- PbFeF6 (Fm-3m): PBEsol calculated band gap 0.00 eV